Simulation summary

Crystal & Space group & System & Functional & Dissolution energy of tin [eV] & Heat of solution of tin at its solubility limit [eV] & Relaxation volume of the Sn solute [Å³] \\
\hline
Ir4Fe & I4/m & single tin impurity atom & r²SCAN & 0.47 & 0.95 & 7.2 \\